amorphous InGaZnO$_4$ with a surface OH density of 6.9 nm⁻², Zn atom (in HOZn; bonded to O, and to 3 O of the surface) of the adsorbed product of the step O-ZnEt* + H2O → O-Zn(OH)* + C2H6 (earlier: ZnEt2 binds at O-H and loses Et as C2H6), surface coverage 0.86 nm⁻²
functional: HSE06 ΔSCF on r²SCAN+rVV10 geometries
remark: not checked against measurements; one small patch, and a learned potential made the glass; the surface is metastable, as it has a lower form; the product may have lower forms
core-level Zn 2p3/2 binding-energy shift (relative to Zn bonded to 2 C in gaseous ZnEt2): -1.43 eV